Within r2SCAN+rVV10, Au₂Ba₈Rh (C2/m) is found to have an average QTAIM atomic volume of Ba of 50.8 Å3, an average QTAIM atomic volume of Rh of 41.9 Å3 and an average QTAIM atomic volume of Au of 46.9 Å3.
CFeLa₂Zn (P4/mmm) was studied in r2SCAN meta-GGA, where its average QTAIM atomic volume of La equals 23.5 Å3, its average QTAIM atomic volume of Fe equals 18.6 Å3, its average QTAIM atomic volume of Zn equals 27.7 Å3 and its average QTAIM atomic volume of C equals 14.5 Å3.
Within r2SCAN meta-GGA, KBaVO4 (Pnma) is found to have an average QTAIM atomic volume of K of 19.7 Å3, an average QTAIM atomic volume of Ba of 23.7 Å3, an average QTAIM atomic volume of V of 7.4 Å3 and an average QTAIM atomic volume of O of 17.0 Å3.
ZrFe5Ga7 (Imm2) was studied in r2SCAN meta-GGA, where its average QTAIM atomic volume of Zr equals 15.0 Å3, its average QTAIM atomic volume of Fe equals 12.5 Å3 and its average QTAIM atomic volume of Ga equals 15.2 Å3.
Within r2SCAN meta-GGA, Cu₃MnS₄ (P4̄3m) is found to have an average QTAIM atomic volume of Cu of 13.5 Å3, an average QTAIM atomic volume of Mn of 9.7 Å3 and an average QTAIM atomic volume of S of 26.9 Å3.
BPd₂Y (P6₂22) was studied in r2SCAN meta-GGA, where its average QTAIM atomic volume of Y equals 14.7 Å3, its average QTAIM atomic volume of Pd equals 20.5 Å3 and its average QTAIM atomic volume of B equals 8.9 Å3.
Within r2SCAN+rVV10, Bi₂O₃ (Pbcn) is found to have an average QTAIM atomic volume of Bi of 21.1 Å3 and an average QTAIM atomic volume of O of 14.3 Å3.
Sc5MgAl3 (P63/mcm) was studied in r2SCAN meta-GGA, where its average QTAIM atomic volume of Sc equals 13.8 Å3, its average QTAIM atomic volume of Mg equals 8.6 Å3 and its average QTAIM atomic volume of Al equals 36.5 Å3.
Within r2SCAN meta-GGA, IrO₆TiY (C2/c) is found to have an average QTAIM atomic volume of Y of 12.8 Å3, an average QTAIM atomic volume of Ti of 6.8 Å3, an average QTAIM atomic volume of Ir of 11.3 Å3 and an average QTAIM atomic volume of O of 13.3 Å3.
Within r2SCAN meta-GGA, MnPt₄Sn₃Sr₂ (P4̄m2) is found to have an average QTAIM atomic volume of Sr of 19.0 Å3, an average QTAIM atomic volume of Mn of 14.8 Å3, an average QTAIM atomic volume of Pt of 27.6 Å3 and an average QTAIM atomic volume of Sn of 21.0 Å3.
Within r2SCAN+rVV10, C₆H₈FeN₈O₂S₂ (C2/c) is found to have an average QTAIM atomic volume of Fe of 9.4 Å3, an average QTAIM atomic volume of C of 9.4 Å3, an average QTAIM atomic volume of O of 18.1 Å3, an average QTAIM atomic volume of N of 13.6 Å3, an average QTAIM atomic volume of H of 3.7 Å3 and an average QTAIM atomic volume of S of 29.0 Å3.
Within r2SCAN meta-GGA, CaCu₃Ga₄ (P4/mmm) is found to have an average QTAIM atomic volume of Ca of 13.9 Å3, an average QTAIM atomic volume of Cu of 17.2 Å3 and an average QTAIM atomic volume of Ga of 17.2 Å3.